Formula; Symmetry; Functional; Result
ZrS₃; P2₁/m; r2SCAN+rVV10; "hole DOS effective mass 2.2 m_e; VB effective density of states at 300 K 8.2e+19 cm⁻³; energy separation between the two highest valence bands 0.00 eV"
TiCl₃; C2/c; r2SCAN+U+rVV10; "hole DOS effective mass 8.6 m_e; VB effective density of states at 300 K 6.3e+20 cm⁻³; ΔE to next VB (same spin) 0.00 eV"
C₈H₆O₅Zn; Pca2₁; r2SCAN+rVV10; "hole DOS effective mass 9.4 m_e; VB effective density of states at 300 K 7.2e+20 cm⁻³; energy separation between the two highest valence bands 0.00 eV"
AgCdBr₄; P2/m; r2SCAN+rVV10; "hole DOS effective mass 4.5 m_e; VB effective density of states at 300 K 2.4e+20 cm⁻³; ΔE to next VB (same spin) 0.06 eV"
AlPSe; P21/m; r2SCAN+rVV10; "hole DOS effective mass 2.1 m_e; VB effective density of states at 300 K 7.6e+19 cm⁻³; energy separation between the two highest valence bands 1.08 eV"
beta-GeS₂; -; r2SCAN+rVV10; "hole DOS effective mass 5.3 m_e; VB effective density of states at 300 K 3e+20 cm⁻³; energy separation between the two highest valence bands 0.00 eV"
GaPoCl; Pnnm; r2SCAN+rVV10; "hole DOS effective mass 0.58 m_e; VB effective density of states at 300 K 1.1e+19 cm⁻³; energy separation between the two highest valence bands 0.00 eV"
NiHfSnS3; Cmcm; r2SCAN+rVV10; "hole DOS effective mass 0.88 m_e; VB effective density of states at 300 K 2.1e+19 cm⁻³; energy separation between the two highest valence bands 0.01 eV"
ScInO₂Cl₂; Pmm2; r2SCAN+rVV10; "hole DOS effective mass 2.0 m_e; VB effective density of states at 300 K 7.2e+19 cm⁻³; energy separation between the two highest valence bands 0.57 eV"
MgTiI₄; P2/m; r2SCAN+U+rVV10; "hole DOS effective mass 5.5 m_e; VB effective density of states at 300 K 3.2e+20 cm⁻³; ΔE to next VB (same spin) 0.07 eV"
FeSbO2At; P21/m; r2SCAN+rVV10; "hole DOS effective mass 4.1 m_e; VB effective density of states at 300 K 2.1e+20 cm⁻³; ΔE to next VB (same spin) 0.83 eV"
WNCl₃; P1̄; r2SCAN+rVV10; "hole DOS effective mass 3.8 m_e; VB effective density of states at 300 K 1.9e+20 cm⁻³; energy separation between the two highest valence bands 0.11 eV"
C₄H₁₄Br₄N₂Pd; P2₁/c; r2SCAN+rVV10; "hole DOS effective mass 6.6 m_e; VB effective density of states at 300 K 4.3e+20 cm⁻³; energy separation between the two highest valence bands 0.03 eV"
LaTbNBr3; C2/m; r2SCAN+rVV10; "hole DOS effective mass 6.3 m_e; VB effective density of states at 300 K 3.9e+20 cm⁻³; energy separation between the two highest valence bands 0.32 eV"
ErI₂Br; C2/m; r2SCAN+rVV10; "hole DOS effective mass 1.1 m_e; VB effective density of states at 300 K 3.1e+19 cm⁻³; energy separation between the two highest valence bands 0.37 eV"
MgSbS₂I; C2/m; r2SCAN+rVV10; "hole DOS effective mass 1.8 m_e; VB effective density of states at 300 K 5.8e+19 cm⁻³; energy separation between the two highest valence bands 0.27 eV"